perovskite NdO3Sc was studied in r2SCAN meta-GGA, where its static dielectric constant ε0 equals 23.8. As measured, it has a static permittivity of 27 (perovskite, polycrystal). Al17N3O21 (P1, triclinic) was studied in r2SCAN meta-GGA, where its static dielectric constant ε0 equals 9.2.